{"compound": "SnGeSeTe", "space_group": "P4mm, No. 99", "method": "SevenNet-l3i5 (machine-learned potential)", "frequency of the lowest Γ-point optical mode (negative values denote imaginary frequencies) [cm⁻¹]": 40.96}
{"compound": "rock-salt ScS", "method": "PBE", "electronic density of states near the Fermi level (within about 0.2 eV) [states/eV per atom]": 0.544, "average v_F [10⁵ m/s]": 7.106, "Hill-averaged shear modulus G_H [GPa]": 52.85, "isotropic Young's modulus in the Voigt–Reuss–Hill (VRH) scheme [GPa]": 134.9, "elastic tensor component C11 [GPa]": 237.9, "elastic tensor component C12 [GPa]": 31.49}
{"compound": "Pb2NiV2O8", "space_group": "P21/m", "method": "r2SCAN", "net spin moment [μB/atom]": 0.00}
{"compound": "ordered Bi2Se0.5Te2.5", "system": "ultrathin sheet", "method": "HSE06@PBE", "remark": "doubtful: the k-points may have missed a band edge, or a crossing of bands", "computed band gap [eV]": 1.28}